DFT results

[r²SCAN+rVV10 on rescaled rev-vdW-DF2 geometries] single H_Si defect 4.4 Å beneath the Si-terminated (111) surface of C54-TiSi2, axes a < b < c, H sits at the side of the vacancy, whose formation is included (remark: the same calculation in rev-vdW-DF2 missed its lab check on pure metals; the clean surface is partly reconstructed): substitution energy (H taken from gaseous ½ H2, Si returned to solid Si) = 1.88 eV